First-principles data

According to r²SCAN, a neutral vacant Ni site in Fe<sub>5</sub>Co<sub>2</sub>Ni in Pm, monoclinic (supercell size: 32 atoms, reference: pure elements) has an energy of formation of 2.17 eV.
According to r²SCAN, IrRh2Co4 in Imm2 has a net magnetic moment μ of 1.36 μB per atom.
According to r²SCAN, substitutional Ag on the Ni site in Co<sub>4</sub>NiSi<sub>5</sub> in P4/m, tetragonal (1-in-4 replacement) (remark: doubtful: the cells may differ in a second way, such as a distortion that only some of them made, so their differences needn't come from the stated change) has an average DOS within approximately ±0.4 eV of the Fermi level of 0.422 states/eV per atom, a spin polarization ratio near the Fermi energy of -12.13 %, a net magnetic moment of the simulation cell (spin only) of 6.544 Bohr magnetons and a maximum local spin moment of 0.482 Bohr magnetons.
According to optB88-vdW, a neutral vacant Ge site in Ti<sub>2</sub>GeN in R-3m, rhombohedral (supercell size: 28 atoms, reference: pure elements) (remark: doubtful: it includes the strain energy of another functional's geometry) has an energy of formation of 0.99 eV.
At the r²SCAN level, substitutional Te on the S site (site 1 of 3) in Zn<sub>2</sub>SSe in Cm, monoclinic (1-in-9 replacement) shows a theoretical largest energy gap near the Fermi level of 2.011 eV and a theoretical HOMO-LUMO gap of 2.011 eV.
According to r2SCAN+D3(BJ), the (001) surface of AuAsTe in C2/m (19.7 Å film) (remark: doubtful: it includes the strain energy of another functional's geometry) has a surface energy of 0.32 J/m2.
At the PBEsol level, a (110)-oriented FeCoAl<sub>2</sub> surface in Fm-3m, cubic (10.0 Å thick layer) shows a surface energy of 2.54 J/m2.
According to BLYP, Zr3Sn in Pm-3m has an average DOS within approximately ±0.4 eV of the Fermi level of 1.332 states/eV per atom.